Calculated properties

Calculations on a Fe interstitial (Feᵢ) in gallium monoarsenide (charge +2, spin 2, about C3v symmetry, nucleus: As with 4 Ga at 2.51 to 2.52 Å and 1 Fe at 2.61 Å, 2.61 Å from the atom with the most spin) with hybrid DFT (HSE06) (remark: rough, as it's sensitive to the k-mesh) yield a ⁷⁵As nuclear quadrupole coupling constant of -6.76 MHz and an asymmetry parameter of the electric-field-gradient (EFG) tensor of 0.00.